DFT results

crystal & space group & case & functional & result \\
\hline
hexagonal-diamond germanium & P6_3/mmc, hexagonal & +1.5% (0001) biaxial strain, out-of-plane dimension fixed & DFT (PBEsol) & lowest optical phonon at the zone centre (negative if imaginary) 51.55 cm⁻¹ \\
ordered Cd0.5Zn0.5S & P3m1, trigonal & - & GLLB-SC & mean electron effective mass 0.18 electron masses \\
Ge4SSeTe2 & C2/m, monoclinic & - & PET-OMAD-S (machine-learned potential) & lowest optical phonon at the zone centre (negative if imaginary) -87.77 cm⁻¹ \\
TaPtAs2I2 & Pm, monoclinic & - & DFT-LDA & density of states within about 0.2 eV of the Fermi level 0.409 states/eV per atom \\